Calculated properties

crystal  system  functional  remark  result
oxygen-vacancy–nitrogen complex near the interface of an amorphous SiO₂ film on amorphous InGaZnO₄  0.3 Å into the a-SiO₂ from interface 1  hybrid DFT (HSE06)  one site in one model; a metastable level; the defect moves or rebonds away from this site; a nearby site is lower; a lower state of another sort isn't counted; includes a wider rearrangement of the stack; an unsure charge correction; its depth differs with its charge; this method missed its lab check  trap energy ET − EV for the +4/+3 transition, with respect to the a-InGaZnO₄ valence band 1.60 eV
vacant O site with 2 N occupying 2 adjacent O sites, near the amorphous Al₂O₃/amorphous InGaZnO₄ interface  0.6 Å into the a-Al₂O₃ from interface 1  hybrid DFT (HSE06)  one site in one model; one charge is only metastable; involves a charge at which two N have bonded as N2 or its anion; a nearby site is lower; a lower state of another sort isn't counted; the defect moves or rebonds away from this site; includes a wider rearrangement of the stack; an unsure charge correction; this method missed its lab check  trap energy ET − EV for the +5/+4 transition, with respect to the a-InGaZnO₄ valence band 2.65 eV